First-principles data

Crystal & Case & Theory & Remark & Activation barrier (from the adsorbed state) [eV] \\
\hline
bare TiN(100) slab & reaction [C4H9S]* + Y(MeCp)3 → MeCp* + [C4H9S]Y(MeCp)2 (Y(MeCp)3 = tris(methylcyclopentadienyl)yttrium) at a full inhibitor layer of butanethiol (bound by BuSH → C4H9S* + ½ H2; 5.6 per nm²), slab cell with a surface area of 1.78 nm² & optB88-vdW//r2SCAN+rVV10 & not checked against measurements; an inhibitor lifts off the surface, over an unknown barrier; from a constrained structure, not a true saddle; its electronic state is in doubt; the reference layer relaxed to a lower form & 5.13 \\